Calculated properties

According to DFT-LDA, ordered In₀.₂Ga₀.₈As₀.₈Sb₀.₂ (space group R3m, #160) has a computed VBM–CBM gap of 0.0 eV.
According to r2SCAN meta-GGA, ZrTi₂Nb₂N₅ (space group R3m, #160) (uniaxial [0001] strain of -2.4%) has an energy difference ΔE with respect to the unstrained lattice of 5.300 meV/atom and a uniaxial stress (tension positive) of -6.476 GPa.
According to DFT (PBEsol), a sheet of Hf4Se3S5 (-2.4% biaxial strain in its plane) has an EA of 5.3 eV.
According to r2SCAN+rVV10, ScPb₂SbO₆ (space group P4/mmm, #123) has a formation energy per atom of -2.1 eV atom⁻¹.
At the DFT (PBEsol) level, WNbCN (space group I4̄m2, #119) shows a density of electronic states g(E) within roughly 0.2 eV on either side of the Fermi level of 0.503 states/eV per atom.
At the optB88-vdW level, Sn3NbS5Se3 (space group P3m1) shows a volume per atom of 24 Å³/atom.
According to DFT (PBEsol), LiGaVS₄ (space group Imma, #74) ((100) in-plane biaxial strain of +1%) has a cell parameter a of 6.639 Å, a unit cell dimension b of 7.270 Å, a unit-cell parameter c of 10.52 Å, a theoretical density of 3.348 g/cm³, an average distance from each atom to its closest neighbor of 2.373 Å and a smallest first-neighbour distance of sulfur of 2.352 Å.
According to PBEsol+D3, Zn₄S₃O (space group Cm, #8) ((010) in-plane biaxial strain of +2.4%) has an average electron effective mass of 0.16 m_0.
According to rSCAN, AgSn (space group P3m1, #156) (remark: doubtful) has a density of electronic states g(E) within roughly 0.2 eV on either side of the Fermi level of 0.412 states/eV per atom and a mean carrier speed at the Fermi energy of 9.468 10⁵ m/s.
At the DFT (PBEsol) level, Cs3LuBr6 (space group Fm-3m) shows a volume per atom of 44 Å³/atom.
According to r2SCAN meta-GGA, cubic CaRuO₃ (constrained to the SrRuO₃ lattice) has a total magnetic moment per atom of 0.4 Bohr magnetons per atom.
At the DFT (PBE) level, ordered Mg₀.₂₅Zn₀.₇₅O (space group Pmm2, #25) shows a volume per atom of 12 Å³/atom.